Computed values

Bi2O2S (space group #58), Cl on the O site
functional: the study of a defect (r²SCAN, against HSE06's band edges)
ΔEf of the defect at midgap under optimal growth conditions for its formation: 1.41 eV

Co2Ir (111) (space group #8)
functional: r²SCAN
surface energy per unit area: 2.3 J m-2

FeVMoO7 (space group P-1)
functional: r²SCANh
calculated band gap: 3.3 eV

Nb5Se2 (space group I4/mmm), (001) surface
functional: r²SCAN+D4
electron work function: 4.1 eV

NiAs-type PtSb
functional: r²SCAN
mass per unit volume: 12.57 g cm⁻³
ΔE vs. competing phases: 10 meV/atom
E_coh per atom: 4.52 eV atom⁻¹
density of states at the Fermi energy: 0.45 per eV per atom

Nb2SiC (space group #194)
functional: r²SCAN
heat of formation: -0.6 eV atom⁻¹

HfZrIr (space group Fmmm), (110) surface
functional: r²SCAN
surface energy per unit area: 2.0 J m-2

TaPd6Zn (113) (space group #123)
functional: r²SCAN
electron work function: 4.7 eV

ZrTa2Al4 (space group #139)
functional: r²SCAN
calculated band gap: 0.0 eV

Al2Si2O7 (space group #15)
functional: r²SCAN
hole polaron level depth (ε_pol − E_VBM): 2.47 eV
self-trapped hole (STH) binding energy: 0.95 eV
STH level depth on oxygen: 2.47 eV

Na6UMo4O18 (space group P-1)
functional: r²SCAN
heat of formation: -2.4 eV atom⁻¹

Sn2AsTe4 (space group C2/m)
functional: r²SCAN+rVV10
calculated band gap: 0.0 eV